Computed values

compound, space group, case, theory, remark, result
CrAl, Pnma, "neutral Al antisite on the Cr site (AlCr) (next to 10 Al and 4 Cr), 32-atom host supercell, Al-rich regime", DFT (r2SCAN), doubtful: it includes the strain energy of another functional's geometry, ΔEf -2.80 eV
NaNiAsO4, R-3, "Mo dopant on an As site (MoAs), 1 out of 6", BLYP, -, net spin magnetic moment per cell 11 μ_B; maximum atom-resolved spin moment 1.525 μ_B
trirutile Ta2VO6, -, "In dopant on a vanadium site (In_V), 1 out of 4", GAM, "not the ground state; doubtful: the moment doesn't fit the electron count, so bands are partly filled on this k-mesh", net spin magnetic moment per cell 9.649 μ_B; maximum atom-resolved spin moment 2.511 μ_B
ScZr2As, Cmcm, "Si dopant on an As site (SiAs), 1 out of 6", r²SCAN+SOC, -, density of electronic states g(E) within roughly 0.4 eV on either side of the Fermi level 0.821 states/eV per atom
MoSTe, Pnma, "Cl dopant on a S site (ClS), 1 out of 8", rVV10, -, calculated largest energy gap near the Fermi level 0.494 eV; calculated HOMO-LUMO gap 0.000 eV
In8P7Sb, R3m, "neutral Sb antisite on the In site (SbIn) (site 7 of 8), 48-atom simulation cell", DFT (r2SCAN), -, average nearest-neighbor outward relaxation at the defect site 0.127 Å; largest displacement of a host atom 0.331 Å
Y3Co2Sn3 (010), C2/m, thickness t = 4.3 Å, DFT (r2SCAN), -, specific surface energy 1.42 J m-2
TaSn2, I4/mcm, -, r²SCAN+rVV10, -, density of electronic states g(E) within roughly 0.4 eV on either side of the Fermi level 0.507 states/eV per atom